Computed values

germanium ditelluride (I-42d) was studied in HSE06 with spin-orbit coupling, where its difference between the direct and fundamental band gaps (HSE06+SOC) equals 0.68 eV and its E<sub>g</sub>(HSE06) − E<sub>g</sub>(HSE06+SOC) equals 0.22 eV.
Bi3 Li1 O8 (Cmmm) was studied in HSE06 with spin-orbit coupling, where its difference between the direct and fundamental band gaps (HSE06+SOC) equals 0.00 eV and its E<sub>g</sub>(HSE06) − E<sub>g</sub>(HSE06+SOC) equals -0.05 eV.
Cu2CdSnTe2Se2 (Fmm2) was studied in HSE06 with spin-orbit coupling, where its difference between the direct and fundamental band gaps (HSE06+SOC) equals 0.00 eV and its E<sub>g</sub>(HSE06) − E<sub>g</sub>(HSE06+SOC) equals 0.12 eV.
Within HSE06 with spin-orbit coupling, Bi2 Ca5 O2 (Imma) is found to have a difference between the direct and fundamental band gaps (HSE06+SOC) of 0.00 eV and an E<sub>g</sub>(HSE06) − E<sub>g</sub>(HSE06+SOC) of 0.46 eV.